Computed values

## CuFeO(110) surface (P4/nmm), 8.0 Å thick film
DFT (PBEsol) results
remark: not the ground state
average nearest-neighbor distance ⟨dNN⟩: 2.024 Å
extent of the slab's atomic coordinates along the surface normal: 6.302 Å
minimum interatomic distance: 1.938 Å

## CrAs₂ (Pnn2), germanium on the arsenic site (GeAs), substituted fraction x = 1/24
DFT (r2SCAN) results
ΔE_sub: 1.04 eV

## CoZrHfAs, (100) slab, ~10 Å thick, indexed on the ordered crystal's axes, outermost As replaced by Sb
DFT (r2SCAN) results
near-Fermi-level density of states (DOS, window half-width ≈ 0.2 eV): 0.714 states/eV per atom

## Cr3Si-type AlNb₃, iridium on the niobium site (IrNb), substituted fraction x = 1/24
OFR2 results
near-Fermi-level density of states (DOS, window half-width ≈ 0.4 eV): 1.124 states/eV per atom

## PtTiS₂Se₂ (Pm), neutral selenium-on-platinum antisite defect (SePt), calculated in a cell of 24 atoms
DD-RSH-CAM results
calculated widest gap in the density of states around EF: 1.092 eV
calculated E_LUMO − E_HOMO: 1.092 eV

## BiSrK(10-10) surface (P6₃/mmc), 15.3 Å thick film
r2SCAN+D3(BJ)-ATM+SOC results
remark: doubtful: it includes the strain energy of another functional's geometry
surface energy: 0.89 J m⁻²

## Ba2OsH6 (Fm-3m), neutral Os vacancy, 36-atom cell
TASK results
net magnetic moment of the simulation cell (spin only): 2 Bohr magnetons
maximum local spin moment: 0.651 Bohr magnetons

## ordered K₁.₅Rb₀.₅CuAuCl₂Br₄ (P-4m2)
hybrid DFT (HSE06) results
remark: doubtful: the cell and its end members may not have kept one structure
mixing enthalpy with respect to I4/mmm Rb₂CuAuCl₂Br₄ and I4/mmm K₂CuAuCl₂Br₄: 0.070 meV atom⁻¹

## ordered MoGe₀.₅Si₁.₅(110) surface (P4mm), 6.8 Å thick film
DFT (r2SCAN) results
work function φ: 4.26 eV

## Pb2FeBiO6 (C2/m), (010) surface, 11.3 Å film
DFT (LDA) results
remark: not the ground state
magnetic moment: 0.30 μ_B/atom

## Hf₂CSb(11-20) surface (P6₃/mmc), 6.8 Å thick film
DFT (PBEsol) results
surface energy: 2.00 J m⁻²

## Sr₄N₂HBr (R-3m), sulfur on the nitrogen site (SN), substituted fraction x = 1/8
DFT (PBEsol) results
remark: doubtful
net magnetic moment of the simulation cell (spin only): 0.151 Bohr magnetons
maximum local spin moment: 0.007 Bohr magnetons

## CoIr₃Ru₃(11-20) surface (R3m), 6.7 Å thick film
PET-OMat-S (machine-learned potential) results
surface energy: 2.74 J m⁻²

## LiEuH3 (Pm-3m), Na substituting for Li, 1 in 7
DFT (r2SCAN) results
near-Fermi-level density of states (DOS, window half-width ≈ 0.4 eV): 0.868 states/eV per atom
spin polarisation in the vicinity of the Fermi level: 99.97 %
net magnetic moment of the simulation cell (spin only): 49 Bohr magnetons
maximum local spin moment: 6.855 Bohr magnetons

## Sc4Cu3AuGa4 (Pm)
DFT (LDA) results
remark: doubtful: it includes the strain energy of another functional's geometry
mixing enthalpy with respect to Pnma ScCuGa and Pnma ScAuGa: 6.224 meV atom⁻¹

## VNbGe₂Sb₂ (P4mm)
DFT (r2SCAN) results
atomic volume: 18.2 Å^3/atom

## SrCa4S5 (C2/m), (100) surface, 11.6 Å film
WC results
ionization potential: 4.11 eV

## Bi₂Ca₄Sb (I-42d), cadmium on the bismuth site (CdBi), substituted fraction x = 1/8
DFT (r2SCAN) results
unit-cell edge length a: 9.590 Å
lattice parameter c: 9.652 Å
average distance from the impurity site to the 8 nearest atoms: 3.533 Å
relative variation of the volume per atom: 0.699 %

## Hf4RhIn (P4/mmm), (110) surface, 9.1 Å film
DFT (r2SCAN) results
surface energy: 1.85 J m⁻²

## VRh2Ga (I4/mmm)
MACE-MPA-0 (machine-learned potential) results
elastic stiffness c44: 82.88 GPa
Poisson's ratio νH in the Hill approximation: 0.323
vL (polycrystal): 5.569 km/s
transverse wave speed cT in a polycrystalline solid: 2.846 km/s
Debye characteristic temperature from elastic data: 395.6 K

## inverse spinel In₂MgO₄ (Imma), lead on the indium site (PbIn) (6-fold site), substituted fraction x = 1/8
DFT (PBEsol) results
ΔE_sub: 2.42 eV

## NaCl-type CdSe, silver on the cadmium site (AgCd), substituted fraction x = 1/16
PET-OMat-S (machine-learned potential) results
ΔE_sub: 1.10 eV

## SrH₄N₂(001) surface (I4₁/amd), 8.2 Å thick film
DFT (PBEsol) results
surface energy: 0.37 J m⁻²

## Ta4Nb4Ru (I4/mmm)
PET-OMat-S (machine-learned potential) results
heat of formation: -0.10 eV per atom

## Ti2Sn (P63/mmc), Lu substituting for Ti (11-fold site), 1 in 24
r2SCAN+SOC results
near-Fermi-level density of states (DOS, window half-width ≈ 0.4 eV): 0.816 states/eV per atom

## Ni5Al2Ge (C2/m), As substituting for Ge, 1 in 4
optB86b-vdW results
near-Fermi-level density of states (DOS, window half-width ≈ 0.4 eV): 0.567 states/eV per atom

## InCuCl₄ (I-4), aluminum on the indium site (AlIn), with 12.5% aluminum
DFT (r2SCAN) results
unit-cell edge length a: 5.434 Å
lattice parameter c: 10.73 Å
average distance from the impurity site to the 4 nearest atoms: 2.156 Å
relative variation of the volume per atom: -0.849 %

## Zn2InPN4 (Pmn21), Hg substituting for In, 1 in 4
DFT (LDA) results
remark: doubtful: it includes the strain energy of another functional's geometry
ΔE_sub: 3.05 eV

## Cs2PdF4 (P4/mmm), Sr substituting for Cs, 1 in 8
DFT (r2SCAN) results
ΔE_sub: -2.20 eV

## SrCuF4 (I4/mcm), Cr substituting for Cu, 1 in 4
DFT (PBEsol) results
remark: doubtful: the moment doesn't fit the electron count, so bands are partly filled on this k-mesh
net magnetic moment of the simulation cell (spin only): 6.358 Bohr magnetons
maximum local spin moment: 2.943 Bohr magnetons

## GaAgS₂(010) surface (Pna2₁), 4.0 Å thick film
DFT (PBEsol) results
surface energy: 0.37 J m⁻²

## PdSe₆Br₂ (P-1), sulfur on the bromine site (SBr), substituted fraction x = 1/6
r2SCAN+D3(BJ) results
calculated widest gap in the density of states around EF: 0.506 eV
calculated E_LUMO − E_HOMO: 0.149 eV